{"formula": "orthorhombic Sm(OH)2Cl", "sg": "Pnma", "xc": "r²SCAN", "isochoric specific heat at 298 K [J/(g K)]": 0.460}
{"formula": "MgAlCrO4 spinel", "sg": "Imma", "xc": "r²SCAN+U", "isochoric specific heat at 298 K [J/(g K)]": 0.711}
{"formula": "monoclinic Y2GeO5", "sg": "C2/c", "xc": "r²SCAN", "isochoric specific heat at 298 K [J/(g K)]": 0.462}
{"formula": "trigonal Pb3Mg3(TeO6)(PO4)2", "sg": "P321", "xc": "r²SCAN", "isochoric specific heat at 298 K [J/(g K)]": 0.371}
{"formula": "monoclinic Y2Ag2Se3S", "sg": "Cm", "xc": "r²SCAN", "isochoric specific heat at 298 K [J/(g K)]": 0.289}
{"formula": "triclinic CaNbF6", "sg": "P-1", "xc": "r²SCAN", "isochoric specific heat at 298 K [J/(g K)]": 0.701}
{"formula": "trigonal Cs2LiRuCl6", "sg": "P-3m1", "xc": "r²SCAN+rVV10", "isochoric specific heat at 298 K [J/(g K)]": 0.399}
{"formula": "rhombohedral CsTmS2", "sg": "R-3m", "xc": "r²SCAN+rVV10", "isochoric specific heat at 298 K [J/(g K)]": 0.257}